Computed values

According to r2SCAN meta-GGA, Cr3Si-type Nb3Sb (at 8 GPa) has a shear modulus (Hill average) of 101.0 GPa, a Young's modulus (Hill average) of 261.9 GPa, an elastic constant C11 of 387.4 GPa, an elastic constant C12 of 128.9 GPa, an elastic constant C44 of 85.54 GPa and a Poisson's ratio (Hill average) of 0.297. According to PET-OMat-S (machine-learned potential), BeCdP4Si2 (No. 82) has a shear modulus (Hill average) of 49.98 GPa, a Young's modulus (Hill average) of 124.7 GPa, an elastic constant C11 of 130.5 GPa, an elastic constant C12 of 57.09 GPa, an elastic constant C13 of 59.94 GPa and an elastic constant C33 of 125.9 GPa. According to GGA-PBEsol, Ba2Hf3S8 (No. 12) has a shear modulus (Hill average) of 16.27 GPa, a Young's modulus (Hill average) of 44.26 GPa, a highest zone-centre vibration of the computed cell of 350.3 cm⁻¹, a Poisson's ratio (Hill average) of 0.360, a longitudinal speed of sound in a polycrystal of 3.796 km/s and a transverse speed of sound in a polycrystal of 1.774 km/s. According to PET-OMat-S (machine-learned potential), As2CuSe2Tl3 (No. 115) has a shear modulus (Hill average) of 18.75 GPa, a Young's modulus (Hill average) of 49.11 GPa, an elastic constant C11 of 74.64 GPa, an elastic constant C12 of 20.52 GPa, an elastic constant C13 of 35.60 GPa and an elastic constant C33 of 54.88 GPa. According to PET-OMAD-S (machine-learned potential), Bi3Ga3In2P2 (No. 160) has a shear modulus (Hill average) of 18.61 GPa, a Young's modulus (Hill average) of 49.22 GPa, an elastic constant C11 of 70.25 GPa, an elastic constant C12 of 33.48 GPa, an elastic constant C13 of 29.68 GPa and an elastic constant C33 of 90.50 GPa. At the PET-OMat-S (machine-learned potential) level, ordered AlP0.125As0.75Sb0.125 (No. 160) shows a shear modulus (Hill average) of 38.07 GPa, a Young's modulus (Hill average) of 95.59 GPa, an elastic constant C11 of 120.8 GPa, an elastic constant C12 of 38.82 GPa, an elastic constant C13 of 33.23 GPa and an elastic constant C33 of 134.1 GPa. According to SevenNet-l3i5 (machine-learned potential), Br6CdSn (No. 148) has a shear modulus (Hill average) of 8.20 GPa, a Young's modulus (Hill average) of 21.27 GPa, an elastic constant C11 of 23.35 GPa, an elastic constant C12 of 8.94 GPa, an elastic constant C13 of 15.91 GPa and an elastic constant C33 of 41.81 GPa. At the PET-OMat-S (machine-learned potential) level, AgCoP (P4/nmm) shows a shear modulus (Hill average) of 24.98 GPa, a Young's modulus (Hill average) of 69.84 GPa, an elastic constant C11 of 156.2 GPa, an elastic constant C12 of 72.42 GPa, an elastic constant C13 of 102.0 GPa and an elastic constant C33 of 177.4 GPa. According to MACE-MPA-0 (machine-learned potential), GaInS4Sr (No. 125) has a shear modulus (Hill average) of 18.29 GPa, a Young's modulus (Hill average) of 46.41 GPa, an elastic constant C11 of 49.07 GPa, an elastic constant C12 of 27.13 GPa, an elastic constant C13 of 12.71 GPa and an elastic constant C33 of 105.5 GPa. According to PET-OMat-S (machine-learned potential), ordered In0.625Ga0.375Sb (No. 119) has a shear modulus (Hill average) of 19.68 GPa, a Young's modulus (Hill average) of 50.38 GPa, a highest zone-centre vibration of the computed cell of 185.6 cm⁻¹, an energy of mixing from InSb and GaSb in the F-43m structure of 14.20 meV/atom, a Poisson's ratio (Hill average) of 0.280 and a Vickers hardness (empirical estimate) of 2.972 GPa. At the MACE-MPA-0+D3(BJ) (machine-learned potential) level, Cd3Mg2O6Zn (No. 1) shows a shear modulus (Hill average) of 27.17 GPa, a Young's modulus (Hill average) of 75.04 GPa, a highest zone-centre vibration of the computed cell of 532.4 cm⁻¹, an energy of mixing from MgZn2O3 and MgCd2O3 in the Cc structure of 9.817 meV/atom, a Poisson's ratio (Hill average) of 0.381 and a longitudinal speed of sound in a polycrystal of 5.131 km/s. According to GGA-PBEsol, ordered Cd0.75Zn0.25S0.5Te0.5 (No. 160) has a shear modulus (Hill average) of 17.31 GPa, a Young's modulus (Hill average) of 46.70 GPa, an elastic constant C11 of 79.50 GPa, an elastic constant C12 of 38.99 GPa, an elastic constant C13 of 34.82 GPa and an elastic constant C33 of 88.20 GPa.